- orthorhombic Y2Pd2Al (space group Immm, #71): r2SCAN meta-GGA optical dielectric constant (real part, 633 nm) -8.4, ε_2 at 633 nm 12